{"formula": "Lu2Ni2Al", "sg": "Immm", "xc": "HSE06", "remark": "not checked against measurements", "ballistic conductance per area (across the (001) plane) [×10¹⁵ S/m²]": 0.509, "ballistic conductance per area (across the (100) plane) [×10¹⁵ S/m²]": 0.657, "ballistic conductance per area (across the (010) plane) [×10¹⁵ S/m²]": 0.328, "ballistic conductance per area (across the (110) plane) [×10¹⁵ S/m²]": 0.579, "ballistic conductance per area (across the (101) plane) [×10¹⁵ S/m²]": 0.674, "ballistic conductance per area (across the (011) plane) [×10¹⁵ S/m²]": 0.392}
{"formula": "CaAg2", "sg": "Imma", "xc": "r2SCAN", "remark": "not checked against measurements", "ballistic conductance per area (across the (001) plane) [×10¹⁵ S/m²]": 0.478, "ballistic conductance per area (across the (100) plane) [×10¹⁵ S/m²]": 0.547, "ballistic conductance per area (across the (010) plane) [×10¹⁵ S/m²]": 0.415, "ballistic conductance per area (across the (110) plane) [×10¹⁵ S/m²]": 0.542, "ballistic conductance per area (across the (101) plane) [×10¹⁵ S/m²]": 0.541, "ballistic conductance per area (across the (011) plane) [×10¹⁵ S/m²]": 0.444}
{"formula": "CaNiIn4", "sg": "Cmcm", "xc": "HSE06", "remark": "not checked against measurements", "ballistic conductance per area (across the (001) plane) [×10¹⁵ S/m²]": 0.453, "ballistic conductance per area (across the (100) plane) [×10¹⁵ S/m²]": 0.555, "ballistic conductance per area (across the (010) plane) [×10¹⁵ S/m²]": 0.383, "ballistic conductance per area (across the (110) plane) [×10¹⁵ S/m²]": 0.549, "ballistic conductance per area (across the (101) plane) [×10¹⁵ S/m²]": 0.530, "ballistic conductance per area (across the (011) plane) [×10¹⁵ S/m²]": 0.456}
{"formula": "YCoGe2", "sg": "Cmcm", "xc": "LAK", "remark": "not checked against measurements", "ballistic conductance per area (across the (001) plane) [×10¹⁵ S/m²]": 0.698, "ballistic conductance per area (across the (100) plane) [×10¹⁵ S/m²]": 0.596, "ballistic conductance per area (across the (010) plane) [×10¹⁵ S/m²]": 0.296, "ballistic conductance per area (across the (110) plane) [×10¹⁵ S/m²]": 0.585, "ballistic conductance per area (across the (101) plane) [×10¹⁵ S/m²]": 0.652, "ballistic conductance per area (across the (011) plane) [×10¹⁵ S/m²]": 0.683}